Calculated properties

Within r2SCAN, cesium rubidium vanadium nitride (CsRbV2N4) (space group #216) (+2% uniaxial strain along [110], other dimensions held) is found to have a computed minimum vertical band gap of 0.737 eV.